the gas-phase formation of CH₃SiCl(CH₃)SiH₃ and CH₄ from SiCl(CH₃)₃ and SiH₄ by silylation was studied in PW6B95-D3(BJ)//ωB97X-D3(BJ) (remark: not checked against measurements), where its 298 K activation enthalpy for the singlet channel measured from the separated-reactant asymptote equals 298.8 kJ/mol. Within r²SCAN-D4//ωB97X-D3(BJ), the gas-phase oxidative addition Rh(acac)(cod) + H2 → RhH2(acac)(cod) (acac: acetylacetonate, cod: 1,5-cyclooctadiene) (remark: the same calculation in ωB97M-V missed its lab check on activation energies) is found to have a 298 K activation enthalpy for the singlet channel measured from the separated-reactant asymptote of 68.8 kJ/mol. the gas-phase protolysis TaF5 + HCl → TaClF4 + HF was studied in PBE0-D3(BJ)//ωB97X-D3(BJ) (remark: the same calculation in ωB97M-V missed its lab check on activation energies; the saddle lies below the separated products), where its 298 K activation enthalpy for the singlet channel measured from the separated-reactant asymptote equals 12.7 kJ/mol. Within PW6B95-D3(BJ)//ωB97X-D3(BJ), the abstraction WCl₆(g) + H(g) → WCl₅(g) + HCl(g) (remark: the same calculation in ωB97M-V missed its lab check on activation energies; a lower saddle may exist; strong spin-orbit coupling is left out) is found to have an activation enthalpy at 298 K relative to the separated reactants on the doublet surface of -3.9 kJ/mol. Within r²SCAN-D4//PBE0-D3(BJ), the gas-phase reaction Ta(NEtMe)5 + NH3 → Ta(NH2)(NEtMe)4 + HNEtMe (remark: not checked against measurements; the barrier from the reactants' complex may be much higher) is found to have a single-step enthalpy barrier at 298 K from separated reactants of 18.9 kJ/mol. Within PW6B95-D3(BJ)//ωB97X-D3(BJ), the gas-phase abstraction Co(tmeda)Cl2 + H → Co(CH3N(CH3)CH2CHN(CH3)CH3)Cl2 + H2 (tmeda: tetramethylethylenediamine) (remark: the same calculation in ωB97M-V missed its lab check on activation energies; spin-contaminated; part of the path wasn't followed, so the barrier may be higher) is found to have an enthalpy of activation at 298 K (triplet pathway, from separated reactants) of 20.0 kJ/mol. Within PBE0-D3(BJ)//ωB97X-D3(BJ), the bimolecular gas-phase exchange SiH₂Cl₂ + Zn(C₂H₅)₂ → SiH₂ClCH₂CH₃ + Zn(C₂H₅)Cl (remark: not checked against measurements) is found to have a 298 K activation enthalpy for the singlet channel measured from the separated-reactant asymptote of 68.7 kJ/mol. Within PW6B95-D3(BJ)//ωB97X-D3(BJ), the abstraction SiH₂I₂(g) + SiH₃(g) → SiH₂I(g) + SiH₃I(g) (remark: the same calculation in ωB97M-V missed its lab check on activation energies) is found to have an activation enthalpy at 298 K relative to the separated reactants on the doublet surface of 6.0 kJ/mol. Within CCSD(T)//PBE0-D3(BJ), the gas-phase reaction AsH2Et → AsH3 + C2H4 (remark: not checked against measurements) is found to have a one-step enthalpic barrier at 298 K of 260.9 kJ/mol. the gas-phase ligand exchange GeH4 + AlCl3 → GeH3Cl + AlHCl2 was studied in CCSD(T)//ωB97X-D3(BJ) (remark: not checked against measurements; its basis overbinds saddles with such heavy atoms, so the barrier is probably too low), where its 298 K activation enthalpy for the singlet channel measured from the separated-reactant asymptote equals 86.7 kJ/mol. the gas-phase reaction W(OiPr)5 → WH(OiPr)4 + Me2CO was studied in PBE0-D3(BJ) (remark: not checked against measurements; the saddle lies below the separated products), where its one-step enthalpic barrier at 298 K equals 163.4 kJ/mol and its one-step entropy change on activation at 298 K and 1 bar equals -10 J/(mol K). Within ωB97M-V//ωB97X-D3(BJ), the gas-phase silylation Cu(P(CH3)3)(acac) + SiH4 → Cu(P(CH3)3)(SiH3) + Hacac (Hacac: acetylacetone (enol), acac: acetylacetonate) (remark: not checked against measurements) is found to have a 298 K activation enthalpy for the singlet channel measured from the separated-reactant asymptote of 115.2 kJ/mol. RhCl(CO)₂ + SiH₂Cl₂ → Rh(SiH₂Cl)Cl₂(CO)₂ (gas phase, oxidative addition) was studied in r²SCAN-D4//ωB97X-D3(BJ) (remark: the same calculation in ωB97M-V missed its lab check on activation energies), where its 298 K activation enthalpy for the singlet channel measured from the separated-reactant asymptote equals -33.7 kJ/mol. the gas-phase abstraction Co(tmeda)Cl2 + SiH3 → Co(tmeda)Cl + SiH3Cl (tmeda: tetramethylethylenediamine) was studied in r²SCAN-D4//ωB97X-D3(BJ) (remark: the same calculation in ωB97M-V missed its lab check on activation energies; the saddle lies below the separated products), where its enthalpy of activation at 298 K (triplet pathway, from separated reactants) equals -86.5 kJ/mol. Within PBE0-D3(BJ)//ωB97X-D3(BJ), the abstraction Al(CH₃)₃(g) + H(g) → Al(CH₂)(CH₃)₂(g) + H₂(g) (remark: the same calculation in ωB97M-V missed its lab check on activation energies) is found to have an activation enthalpy at 298 K relative to the separated reactants on the doublet surface of 15.7 kJ/mol. the gas-phase ligand exchange Al(CH3CH(CH3)O)(CH3)2 + SiH3N(CH3)2 → Al(CH3CH(CH3)O)(N(CH3)2)(CH3) + SiH3CH3 was studied in PBE0-D3(BJ)//ωB97X-D3(BJ) (remark: not checked against measurements), where its 298 K activation enthalpy for the singlet channel measured from the separated-reactant asymptote equals 1.9 kJ/mol. Within PW6B95-D3(BJ)//ωB97X-D3(BJ) (ωB97X-V for some structures), the gas-phase formation of Mo(SiCl₃)Cl₃ and HCl from MoCl₄ and SiHCl₃ by silylation (remark: not checked against measurements) is found to have an enthalpy of activation at 298 K (triplet pathway, from separated reactants) of 145.2 kJ/mol. Within r²SCAN-D4//PBE0-D3(BJ), the gas-phase reaction P(vinyl)3 → PH(vinyl)2 + C2H2 (remark: not checked against measurements) is found to have a one-step enthalpic barrier at 298 K of 271.3 kJ/mol. the gas-phase reaction GaCl2(OiPr) → GaCl2(OH) + propene was studied in PBE0-D3(BJ) (remark: not checked against measurements), where its one-step enthalpic barrier at 298 K equals 233.1 kJ/mol and its one-step entropy change on activation at 298 K and 1 bar equals 7 J/(mol K). Within ωB97M(2)//PBE0-D3(BJ), the gas-phase reaction Si(CH3)3(OC(CH3)(CHC(CH3)(O))) → Hacac + Si(CH2)(CH3)2 (Hacac: acetylacetone (enol)) (remark: the same calculation in ωB97M-V missed its lab check on main-group barriers) is found to have an enthalpy barrier at 298 K for one step of 300.6 kJ/mol. the gas-phase oxidative addition IrCp(CO) + SiH2Cl2 → IrH(SiHCl2)Cp(CO) was studied in ωB97M-V//ωB97X-D3(BJ) (remark: this method missed its lab check on activation energies; strong spin-orbit coupling is left out), where its enthalpy of activation at 298 K (triplet pathway, from separated reactants) equals -2.2 kJ/mol. Within ωB97M-V//PBE0-D3(BJ), the gas-phase reaction Hf(NEtMe)4 → Hf(NHMe)(NEtMe)3 + C2H4 (remark: not checked against measurements) is found to have a one-step enthalpic barrier at 298 K of 273.7 kJ/mol, a Δ‡G (one step, 298 K, 1 bar) of 278 kJ/mol, a Δ‡G (one step, 500 K, 1 bar) of 279 kJ/mol and a Δ‡G (one step, 700 K, 1 bar) of 281 kJ/mol. Within PBE0-D3(BJ), the gas-phase reaction Si(NiPr2)(OMe)3 → SiH(OMe)3 + iPrN=CMe2 (remark: not checked against measurements) is found to have a one-step enthalpic barrier at 298 K of 274.9 kJ/mol and a one-step entropy change on activation at 298 K and 1 bar of -22 J/(mol K). the gas-phase reaction SiMe3(OMe) → SiHMe3 + HCHO was studied in CCSD(T)//PBE0-D3(BJ) (remark: not checked against measurements), where its one-step enthalpic barrier at 298 K equals 319.1 kJ/mol. Within ωB97M-V//ωB97X-D3(BJ), the gas-phase silylation MoCp(CO)2(NO) + SiH4 → Mo(SiH3)(CO)2(NO) + CpH (remark: not checked against measurements; the saddle lies below the separated products) is found to have a 298 K activation enthalpy for the singlet channel measured from the separated-reactant asymptote of 229.7 kJ/mol. the gas-phase reaction HfCp(NMe2)3 + H2O → HfCp(NMe2)2(OH) + HNMe2 was studied in r²SCAN-D4//PBE0-D3(BJ) (remark: not checked against measurements; the reactants first form a complex; the barrier from the reactants' complex may be much higher), where its single-step enthalpy barrier at 298 K from separated reactants equals -16.6 kJ/mol. the gas-phase reaction Ru(EtCp)2 + H2 → Ru(EtCp)H + EtCpH was studied in ωB97M(2)//PBE0-D3(BJ) (remark: not checked against measurements; the saddle lies below the separated products; oxidative addition wasn't searched), where its single-step enthalpy barrier at 298 K from separated reactants equals 296.3 kJ/mol. the gas-phase reaction MoOF4 + Si(OCH3)(OSiH3)3 → MoO(CH3O)F3 + SiF(OSiH3)3 (second reactant: a molecular model of a methoxy group; surface modeled: silica) was studied in PBE0-D3(BJ)//ωB97X-D3(BJ) (remark: not checked against measurements), where its 298 K activation enthalpy for the singlet channel measured from the separated-reactant asymptote equals 3.0 kJ/mol. Within ωB97M-V//PBE0-D3(BJ), the gas-phase reaction Hf(OiPr)4 + H2O → Hf(OH)(OiPr)3 + iPrOH (remark: not checked against measurements; the saddle lies below the separated products; the reactants first form a complex; the barrier from the reactants' complex may be much higher) is found to have a single-step enthalpy barrier at 298 K from separated reactants of -17.1 kJ/mol, a Δ‡G (one step, 298 K, 1 bar, from separated reactants) of 41 kJ/mol, a Δ‡G (one step, 500 K, 1 bar, from separated reactants) of 80 kJ/mol and a Δ‡G (one step, 700 K, 1 bar, from separated reactants) of 118 kJ/mol. the gas-phase silylation MoH2Cp2 + SiH4 → MoH(SiH3)Cp2 + H2 was studied in ωB97M-V//ωB97X-D3(BJ) (remark: not checked against measurements), where its 298 K activation enthalpy for the singlet channel measured from the separated-reactant asymptote equals 204.8 kJ/mol. the gas-phase reaction GaMe2(OiPr) → GaHMe2 + Me2CO was studied in ωB97M-V//PBE0-D3(BJ) (remark: not checked against measurements; the saddle lies below the separated products), where its one-step enthalpic barrier at 298 K equals 116.1 kJ/mol, its Δ‡G (one step, 298 K, 1 bar) equals 121 kJ/mol, its Δ‡G (one step, 500 K, 1 bar) equals 123 kJ/mol and its Δ‡G (one step, 700 K, 1 bar) equals 124 kJ/mol. Within PW6B95-D3(BJ)//ωB97X-D3(BJ), the gas-phase formation of Sc(SiH₃)Cl₂ and HCl from ScCl₃ and SiH₄ by silylation (remark: not checked against measurements; the saddle lies below the separated products) is found to have a 298 K activation enthalpy for the singlet channel measured from the separated-reactant asymptote of 153.0 kJ/mol.